Computed values

Q: What does rev-vdW-DF2 give for Pb2SnS2Se (P-3m1)?
A: The elastic constant C44 is 43.68 GPa, the Poisson's ratio (Hill average) is 0.257, the longitudinal speed of sound in a polycrystal is 3.647 km/s, the transverse speed of sound in a polycrystal is 2.085 km/s and the elastic Debye temperature is 227.9 K.